NbW₂ (space group Cmmm) was studied in HSE06 hybrid DFT, where its density of states within about 0.2 eV of the Fermi level equals 0.375 states/eV per atom.
Within DFT (PBEsol), ZrLa₂CaO₆ (space group R3) is found to have an elastic constant C13 of 64.48 GPa, an elastic constant C33 of 124.1 GPa, an elastic constant C44 of 53.85 GPa, a Poisson's ratio (Hill average) of 0.288, a longitudinal speed of sound in a polycrystal of 5.715 km/s and a transverse speed of sound in a polycrystal of 3.116 km/s.
Within PET-OMAD-S (machine-learned potential), ZnInGa (space group P4/nmm) is found to have a volume of 19.3 Å³ per atom.
Ac₄N₂TeSeI₂ (space group Cm) was studied in PET-MAD-S 1.6 (machine-learned potential), where its bulk modulus equals 33 GPa.
Within r2SCAN meta-GGA, wurtzite-derived MoZn₃N₄ is found to have a longest distance from Mo to its first shell of neighbours of 1.875 Å.
PdPtGeSi (space group Pmn2₁) was studied in r2SCAN meta-GGA, where its formation energy equals -0.54 eV per atom.
GaZnPdIr (space group F4̄3m) was studied in HSE06 hybrid DFT, where its density of states within about 0.2 eV of the Fermi level equals 0.309 states/eV per atom and its mean Fermi velocity equals 7.317 10⁵ m/s.
Within r2SCAN meta-GGA, PbSnHf₄As₆ (space group I4̄2m) (on the lattice of Hf4PbGeAs6) is found to have a density of states within about 0.4 eV of the Fermi level of 0.369 states/eV per atom.